Computed values

## dehydrated amorphous SiO2 with strained, exposed Si sites and 1.4 free OH/nm², Si atom (bonded to 3 C and N) of intact adsorbed SiMe3(NEt2), surface concentration Γ = 0.69 nm⁻²
PBEsol ΔSCF on r2SCAN+rVV10 geometries results
remark: its lab check passed, but had no case like this; one small patch, and a learned potential made the glass; the surface is metastable, as it has a lower form
BE(Si 2p3/2) relative to E_vac of the surface prior to adsorption (single-line experimental calibration): 107.15 eV
Si 2p3/2 core-level shift with respect to the substrate line: -1.42 eV